Computed values

| compound | method | remark | E_a from the adsorbed reactant [eV] |
|---|---|---|---|
| the reaction C2H5* → C2H4* + H* on Pt(111) | r2SCAN+rVV10//rev-vdW-DF2 | the same calculation in rev-vdW-DF2 missed its lab check | 0.56 |